Within hybrid DFT (HSE06), the (100) surface of LaRu2GeP in I4mm (6.2 Å film) is found to have a mean density of states in a window of roughly ±0.2 eV centred on E_F of 0.495 states/eV per atom.
The (100) surface of CoIn2 in Fddd (6.4 Å film) was studied in HISS (remark: doubtful), where its mean density of states in a window of roughly ±0.2 eV centred on E_F equals 0.317 states/eV per atom and its spin polarization near E_F equals 4.81 %.